Calculated properties

Q: What does r2SCAN+rVV10 give for BaAgTeCl [P4/nmm]?
A: The conduction-band effective mass is 0.35 m0.

Q: What does DFT (r2SCAN) give for Li2ScNpSe4 [P2/m]?
A: The conduction-band effective mass is 0.48 m0.

Q: What does r2SCAN+rVV10 give for Tl2PbGeS4 [P2_1/c]?
A: The conduction-band effective mass is 0.61 m0.

Q: What does r2SCAN+rVV10 give for Ag3SbBr2Cl6 [C2/m]?
A: The conduction-band effective mass is 2.00 m0.

Task: estimate the r2SCAN+U result for Li5Mn3Cr2O10 [P-1].
Answer: conduction-band effective mass 5.40 m0

Task: estimate the DFT (r2SCAN) result for Ta2Co2AlSb [I-42d].
Answer: conduction-band effective mass 1.40 m0

Q: What does DFT (r2SCAN) give for RbAsSeO6 [P312]?
A: The conduction-band effective mass is 0.67 m0.

Q: What does r2SCAN+rVV10 give for Cs2Li2PbBr6 [C2/m]?
A: The conduction-band effective mass is 0.75 m0.